compound	case	theory	remark	+1/-1 CTL relative to the GaAs VBM [eV]
H interstitial near where pseudomorphic In₀.₅Ga₀.₅P meets the (001) face of GaAs	interface 1, 7.1 Å into the GaAs, charge-dependent bonding: 1 As + 1 Ga (q = +1), 1 Ga (q = -1)	TASK	one site in one model; the same calculation in HSE06 missed its lab check	0.77